Computed values

r²SCAN + T-matrix and Boltzmann transport gives interstitial B in wurtzite AlN (P63mc) (charge +3, no free-carrier scattering, averaged over directions) (remark: this method missed its lab check on dopants that give free carriers; the defect's scattering is probably a little low) a defect density required to reduce the lattice thermal conductivity by 10% at 300 K of 3.7e+18 per cm³ and a defect density required to reduce the lattice thermal conductivity by 50% at 300 K of 5.3e+19 per cm³. PBEsol (partly with r²SCAN force constants) + T-matrix and Boltzmann transport predicts that Mg at an interstitial site in GaP (charge +2, no free-carrier scattering) (remark: the same calculation in r2SCAN missed its lab check on dopants that give free carriers; the defect's scattering is probably a little low) has a defect density required to reduce the lattice thermal conductivity by 10% at 300 K of 9.1e+18 per cm³ and a defect density required to reduce the lattice thermal conductivity by 50% at 300 K of 1.4e+20 per cm³. PBEsol (partly with r²SCAN force constants) + T-matrix and Boltzmann transport predicts that Mo at an interstitial site in GaAs (neutral) (remark: the same calculation in r2SCAN missed its lab check; from a small supercell, whose images affect the defect strongly; the force constants are rough) has a defect density required to reduce the lattice thermal conductivity by 10% at 300 K of 5.1e+18 per cm³ and a defect density required to reduce the lattice thermal conductivity by 50% at 300 K of 1e+20 per cm³. r²SCAN + T-matrix and Boltzmann transport gives interstitial V in diamond cubic Si (Fd-3m) (charge +2, 3 unpaired electrons, no free-carrier scattering) (remark: this method missed its lab check on dopants that give free carriers; leaves out scattering by the defect's spin or reorientation) a defect density required to reduce the lattice thermal conductivity by 10% at 300 K of 1.2e+19 per cm³ and a defect density required to reduce the lattice thermal conductivity by 50% at 300 K of 1.7e+20 per cm³. r²SCAN + T-matrix and Boltzmann transport predicts that F at an interstitial site in α-Al2O3 (R-3c) (charge -1, no free-carrier scattering, averaged over directions) (remark: this method missed its lab check on dopants that give free carriers; the defect's scattering is probably a little low) has a defect density required to reduce the lattice thermal conductivity by 10% at 300 K of 5e+19 per cm³ and a defect density required to reduce the lattice thermal conductivity by 50% at 300 K of 9.7e+20 per cm³. HSE06 (partly with r²SCAN force constants) + T-matrix and Boltzmann transport predicts that Li on Zn's site in wurtzite ZnO (P63mc) (charge -1, no free-carrier scattering, averaged over directions) (remark: the same calculation in r2SCAN missed its lab check on dopants that give free carriers; the defect's scattering is probably a little low) has a defect density required to reduce the lattice thermal conductivity by 10% at 300 K of 4.6e+19 per cm³ and a defect density required to reduce the lattice thermal conductivity by 50% at 300 K of 6.2e+20 per cm³. PBEsol (partly with r²SCAN force constants) + T-matrix and Boltzmann transport predicts that a Li-for-Si substitution in 4H-SiC (P6_3mc) (4H polytype, quasi-cubic (k) Si site, neutral, 3 unpaired electrons, averaged over directions) (remark: the same calculation in r2SCAN missed its lab check; leaves out scattering by the defect's spin or reorientation; the change in the bonds probably reaches beyond the atoms calculated; from a small supercell, whose images affect the defect strongly) has a defect density required to reduce the lattice thermal conductivity by 10% at 300 K of 4.4e+18 per cm³ and a defect density required to reduce the lattice thermal conductivity by 50% at 300 K of 6.2e+19 per cm³. HSE06 (partly with r²SCAN force constants) + T-matrix and Boltzmann transport gives a Be-for-Al substitution in AlSb (charge -1, no free-carrier scattering) (remark: the same calculation in r2SCAN missed its lab check on dopants that give free carriers; the defect's scattering is probably a little low) a defect density required to reduce the lattice thermal conductivity by 10% at 300 K of 2.2e+19 per cm³ and a defect density required to reduce the lattice thermal conductivity by 50% at 300 K of 4.3e+20 per cm³. PBEsol (partly with r²SCAN force constants) + T-matrix and Boltzmann transport predicts that V on C's site in C (Fd-3m) (charge +1, V relaxed off the site, no free-carrier scattering) (remark: the same calculation in r2SCAN missed its lab check on dopants that give free carriers; from a small supercell, whose images affect the defect strongly) has a defect density required to reduce the lattice thermal conductivity by 10% at 300 K of 1.3e+18 per cm³ and a defect density required to reduce the lattice thermal conductivity by 50% at 300 K of 2e+19 per cm³. PBEsol (partly with r²SCAN force constants) + T-matrix and Boltzmann transport gives Y on Mg's site in MgO (Fm-3m) (charge +1, no free-carrier scattering) (remark: the same calculation in r2SCAN missed its lab check on dopants that give free carriers; the defect's scattering is probably a little low) a defect density required to reduce the lattice thermal conductivity by 10% at 300 K of 2.3e+19 per cm³ and a defect density required to reduce the lattice thermal conductivity by 50% at 300 K of 4e+20 per cm³. HSE06 (partly with r²SCAN force constants) + T-matrix and Boltzmann transport gives O at an interstitial site in zinc-blende BP (neutral) (remark: the same calculation in r2SCAN missed its lab check; from a small supercell, whose images affect the defect strongly) a defect density required to reduce the lattice thermal conductivity by 10% at 300 K of 4.3e+18 per cm³ and a defect density required to reduce the lattice thermal conductivity by 50% at 300 K of 7.7e+19 per cm³. HSE06 (partly with r²SCAN force constants) + T-matrix and Boltzmann transport predicts that an Y-for-Ga substitution in α-Ga2O3 (R-3c) (neutral, averaged over directions) (remark: the same calculation in r2SCAN missed its lab check) has a defect density required to reduce the lattice thermal conductivity by 10% at 300 K of 9.7e+19 per cm³. r²SCAN + T-matrix and Boltzmann transport gives H at an interstitial site in AlAs (charge -1, no free-carrier scattering) (remark: this method missed its lab check on dopants that give free carriers; the defect's scattering is probably a little low) a defect density required to reduce the lattice thermal conductivity by 10% at 300 K of 5.1e+18 per cm³ and a defect density required to reduce the lattice thermal conductivity by 50% at 300 K of 7.1e+19 per cm³. PBEsol (partly with r²SCAN force constants) + T-matrix and Boltzmann transport predicts that a Zn-for-Al substitution in zinc-blende AlP (F-43m) (charge -1, no free-carrier scattering) (remark: the same calculation in r2SCAN missed its lab check on dopants that give free carriers; the defect's scattering is probably a little low) has a defect density required to reduce the lattice thermal conductivity by 10% at 300 K of 7.9e+18 per cm³ and a defect density required to reduce the lattice thermal conductivity by 50% at 300 K of 1.7e+20 per cm³. r²SCAN + T-matrix and Boltzmann transport predicts that Zn at an interstitial site in β-Si3N4 (P6_3/m) (charge +2, no free-carrier scattering, averaged over directions) (remark: this method missed its lab check on dopants that give free carriers; the defect's scattering is probably a little low; this method makes the pure crystal's conductivity far too high; a defect's relative effect may be much too large; rough, as an atom is too loosely held to be harmonic) has a defect density required to reduce the lattice thermal conductivity by 10% at 300 K of 1.2e+19 per cm³ and a defect density required to reduce the lattice thermal conductivity by 50% at 300 K of 2.1e+20 per cm³. PBEsol (partly with r²SCAN force constants) + T-matrix and Boltzmann transport predicts that the indium monovacancy (V_In) in ZnInGaO4 (R3m) (ordered model, charge -3, no free-carrier scattering, averaged over directions) (remark: the same calculation in r2SCAN missed its lab check on dopants that give free carriers; the defect's scattering is probably a little low; the real, disordered material conducts heat much less well; a lower structure may have been missed; this charge state may not be the stable one) has a defect density required to reduce the lattice thermal conductivity by 10% at 300 K of 1.7e+19 per cm³ and a defect density required to reduce the lattice thermal conductivity by 50% at 300 K of 2.6e+20 per cm³. PBEsol (partly with r²SCAN force constants) + T-matrix and Boltzmann transport gives a N-for-O substitution in cassiterite (SnO2) (charge -1, no free-carrier scattering, averaged over directions) (remark: the same calculation in r2SCAN missed its lab check on dopants that give free carriers; the defect's scattering is probably a little low) a defect density required to reduce the lattice thermal conductivity by 10% at 300 K of 1.9e+20 per cm³. r²SCAN + T-matrix and Boltzmann transport gives a H-for-O substitution in monoclinic HfO2 (P2_1/c) (threefold O site, charge +1, no free-carrier scattering, averaged over directions) (remark: this method missed its lab check on dopants that give free carriers; the defect's scattering is probably a little low; the host's anharmonic force constants fit less well than usual) a defect density required to reduce the lattice thermal conductivity by 10% at 300 K of 1.4e+20 per cm³. r²SCAN + T-matrix and Boltzmann transport gives Sb on Ge's site in diamond-cubic Ge (Fd-3m) (charge +1, no free-carrier scattering) (remark: this method missed its lab check on dopants that give free carriers) a defect density required to reduce the lattice thermal conductivity by 10% at 300 K of 4.3e+19 per cm³ and a defect density required to reduce the lattice thermal conductivity by 50% at 300 K of 9e+20 per cm³. r²SCAN + T-matrix and Boltzmann transport gives interstitial F in zinc-blende InAs (F-43m) (charge -1, no free-carrier scattering) (remark: this method missed its lab check on dopants that give free carriers; the defect's scattering is probably a little low; the host's gap nearly or wholly closes in this functional) a defect density required to reduce the lattice thermal conductivity by 10% at 300 K of 1.7e+19 per cm³ and a defect density required to reduce the lattice thermal conductivity by 50% at 300 K of 3.4e+20 per cm³. HSE06 (partly with r²SCAN force constants) + T-matrix and Boltzmann transport predicts that Ga on In's site in bixbyite In2O3 (Ia-3) (S6-symmetric In site, charge +2, no free-carrier scattering) (remark: the same calculation in r2SCAN missed its lab check on dopants that give free carriers; the defect's scattering is probably a little low; rough, as an atom is too loosely held to be harmonic) has a defect density required to reduce the lattice thermal conductivity by 10% at 300 K of 2.1e+19 per cm³ and a defect density required to reduce the lattice thermal conductivity by 50% at 300 K of 4e+20 per cm³. PBEsol (partly with r²SCAN force constants) + T-matrix and Boltzmann transport gives an As-for-B substitution in c-BN (neutral) (remark: the same calculation in r2SCAN missed its lab check; from a small supercell, whose images affect the defect strongly) a defect density required to reduce the lattice thermal conductivity by 10% at 300 K of 1.9e+18 per cm³ and a defect density required to reduce the lattice thermal conductivity by 50% at 300 K of 3.3e+19 per cm³. PBEsol (partly with r²SCAN force constants) + T-matrix and Boltzmann transport predicts that O at an interstitial site in GaN (charge +1, 1 unpaired electron, no free-carrier scattering, averaged over directions) (remark: the same calculation in r2SCAN missed its lab check on dopants that give free carriers; the defect's scattering is probably a little low; leaves out scattering by the defect's spin or reorientation; from a small supercell, whose images affect the defect strongly) has a defect density required to reduce the lattice thermal conductivity by 10% at 300 K of 8.7e+18 per cm³ and a defect density required to reduce the lattice thermal conductivity by 50% at 300 K of 1.2e+20 per cm³. r²SCAN + T-matrix and Boltzmann transport predicts that C on B's site in cubic BAs (F-43m) (neutral, 1 unpaired electron) (remark: this method missed its lab check; leaves out scattering by the defect's spin or reorientation; rough, as its electronic state depends on the k-points; sensitive to a small gap between the defect's levels) has a defect density required to reduce the lattice thermal conductivity by 10% at 300 K of 1.1e+18 per cm³ and a defect density required to reduce the lattice thermal conductivity by 50% at 300 K of 1.1e+19 per cm³.